Calculated properties

Ti3SnO8 (space group Immm) by r2SCAN meta-GGA → me* 1.05 m_e
moissanite-6H (carborundum) by r2SCAN meta-GGA → me* 0.50 m_e; vs experiment: electron mass = 0.61 m_e (6H)
tetragonal CdIn₂GeP₄ (space group I4̄2m) by HSE06 with spin-orbit coupling where it matters, over all directions → me* 0.11 m_e
monoclinic lithium scandium double tungstate (space group C2/c), carriers: electrons by HSE06 with spin-orbit coupling where it matters, over all directions → me* 3.22 m_e